DFT-PBEsol run on TiRuCN (space group P4/mmm) finished: mean atomic volume = 9.7 Å³/atom
vdW-DF-cx run on tetragonal yttrium dicarbide (space group I4/mmm) finished: average DOS within approximately ±0.2 eV of the Fermi level = 0.255 states/eV per atom, Fermi-surface average of vF = 9.430 10⁵ m/s
DFT-PBEsol run on O3-NaCoO2 (space group R-3m), at 5 GPa finished: (V − V0)/V0 = -3.053 %
DFT-PBEsol run on hcp magnesium (space group P6_3/mmc) finished: average DOS within approximately ±0.2 eV of the Fermi level = 0.428 states/eV per atom, polarization-averaged intraband plasma energy = 7.774 eV, Drude plasma frequency for light polarized in the basal plane = 7.562 eV, free-carrier plasma energy in the c direction = 8.182 eV, (ρλ)_avg over directions = 9.334 10⁻¹⁶ Ω m², ρλ perpendicular to the c-axis = 9.800 10⁻¹⁶ Ω m²